Computed values

[DFT (PBE)] orthorhombic neodymium iron cobalt silicide (NdFeCo4Si3) (Cmcm): enthalpy of formation = -0.54 eV per atom
[DFT (PBEsol)] Zr2TiVSi8 (P2): enthalpy of formation = -0.60 eV per atom
[DFT (PBE)] orthorhombic titanium ruthenium oxide (TiRuO4) (Pmn21) (remark: doubtful: it includes the strain energy of another functional's geometry): enthalpy of formation = -1.99 eV per atom
[WC] CdZn3O4 (Cm), P1 order with 46% unlike pairs: enthalpy of formation = -1.42 eV per atom
[DFT-LDA] tetragonal barium vanadium antimonide (BaVSb2) (I4/mmm) (remark: doubtful: it includes the strain energy of another functional's geometry): enthalpy of formation = -0.44 eV per atom
[DFT (PBE)] monoclinic Mg5ZnSSe5 (Pm): enthalpy of formation = -1.17 eV per atom
[MACE-MPA-0 (machine-learned potential)] tetragonal Hf2IrNi intermetallic (P4/mmm): enthalpy of formation = -0.68 eV per atom
[r2SCAN meta-GGA] trigonal titanium tin telluride (TiSnTe) (P3m1) (remark: doubtful: it includes the strain energy of another functional's geometry): enthalpy of formation = -0.26 eV per atom
[PW91] BaSrTi2O6 (P4mm) (remark: doubtful: it includes the strain energy of another functional's geometry): enthalpy of formation = -3.15 eV per atom
[MS2] tetragonal calcium magnesium tungsten selenide (CaMgW2Se8) (I-4) (remark: doubtful: it includes the strain energy of another functional's geometry): enthalpy of formation = -0.46 eV per atom
[DFT (PBE)] Hf3Si2 (P63/mmc): enthalpy of formation = -0.13 eV per atom
[SevenNet-l3i5+D3(BJ) (machine-learned potential)] Ge2ZrTiO8 (P-42m): enthalpy of formation = -2.28 eV per atom
[DFT (PBE)] tetragonal ordered Hf0.75Zr0.25Se2 (P-42m) (remark: doubtful: it includes the strain energy of another functional's geometry): enthalpy of formation = -1.05 eV per atom
[DFT (PBE)] A15 Nb3Ga (remark: doubtful: it includes the strain energy of another functional's geometry): enthalpy of formation = -0.18 eV per atom
[DFT-LDA] InAlGa2N3P (Pm): enthalpy of formation = -0.54 eV per atom
[r2SCAN meta-GGA] Li2Pt (P6/mmm): enthalpy of formation = -0.55 eV per atom
[PET-OMAD-S+D3(BJ) (machine-learned potential)] trigonal Al3SbAs2 (P3m1): enthalpy of formation = -0.22 eV per atom
[DFT (PBE)] orthorhombic AuCu2Sn intermetallic (Amm2): enthalpy of formation = 0.00 eV per atom
[DFT (PBEsol)] Si5C3Ge2 (R3m): enthalpy of formation = 0.24 eV per atom
[DFT (PBEsol)] orthorhombic zirconium tantalum titanium silicide (ZrTaTi2Si4) (Cmmm): enthalpy of formation = -0.53 eV per atom
[PET-OMAD-S+D3(BJ) (machine-learned potential)] triclinic Sn3Se2S4 (P-1): enthalpy of formation = -0.52 eV per atom
[DFT (PBE)] cubic NbMnCoTl intermetallic (F-43m) (remark: not the ground state; doubtful: it includes the strain energy of another functional's geometry): enthalpy of formation = 0.36 eV per atom
[vdW-DF-cx] tungsten tantalum sulfide (WTaS4), ultrathin sheet: enthalpy of formation = -1.08 eV per atom
[DFT (PBE)] monoclinic TiSSe (C2/m) (remark: doubtful: it includes the strain energy of another functional's geometry): enthalpy of formation = -1.22 eV per atom
[DFT (PBEsol)] Ti4WC5 (R-3m) (remark: doubtful: it includes the strain energy of another functional's geometry): enthalpy of formation = -0.81 eV per atom
[DFT (PBEsol)] SnGeTe4, sheet: enthalpy of formation = 0.06 eV per atom
[PBE+D3] luzonite-type In0.75Ga0.25As (P-43m): enthalpy of formation = -0.27 eV per atom
[MACE-MPA-0 (machine-learned potential)] CaZrO2Se (P4/mmm): enthalpy of formation = -2.52 eV per atom
[PET-OMat-S (machine-learned potential)] monoclinic ordered ZnS0.75Se0.25 (Pm): enthalpy of formation = -0.78 eV per atom
[DFT (PBEsol)] Pt3Cd3Ga2 (Pmm2): enthalpy of formation = -0.20 eV per atom
[MACE-MPA-0 (machine-learned potential)] trigonal Ga3PAsSb (P3m1): enthalpy of formation = -0.26 eV per atom
[RPBE] LuSi2TaO8 (I-4) (remark: doubtful: it includes the strain energy of another functional's geometry): enthalpy of formation = -2.75 eV per atom